DFT results

crystal	symmetry	system	method	remark	result
CrB-type ZrAl	Cmcm	Hf substituting for Zr, 1 in 12	PBEsol	-	substitutional energy 0.14 eV
Hf3GeO8	P2/m	neutral Hf vacancy (site 1 of 2), 24-atom cell, from the pure elements	vdW-DF-cx	doubtful: it includes the strain energy of another functional's geometry	formation energy E_f 17.48 eV
Rh6NbHf	P4/mmm, no. 123	neutral Hf-on-Rh antisite (HfRh) (site 1 of 2), supercell of 32 atoms	PBEsol	-	average DOS within approximately ±0.4 eV of the Fermi level 0.703 states/eV per atom
Y2K4Sb2Se7I	P1, no. 1	middle dopant–dopant configuration	r2SCAN	-	shortest I–I distance 4.734 Å
V3NbS8	Imm2, no. 44	-	r2SCAN+D3(BJ)	-	volume per atom 17.9 Å3/atom
Cu3Pt (3 1 1)	Pm-3m, no. 221	5.5 Å thick layer	r2SCAN	-	surface formation energy 1.93 J/m2
ZnCd2S2Se	Cmc21, no. 36	-	HSE06	-	calculated band gap Eg 2.34 eV
PdSbF6	Fm-3m	-	PBEsol+DMFT	-	maximum dynamically screened moment of a d shell in the paramagnetic state 1.702 μB; maximum instantaneous local moment of a d shell 1.832 μB